Calculated properties

Lu₂Si₂O₇ (space group P2₁/c, monoclinic) by r²SCAN -> bulk modulus 153 GPa
Mg₃Ni₂ (100) (space group P2₁/m, monoclinic), spin polarization neglected by r²SCAN -> work function 3.26 eV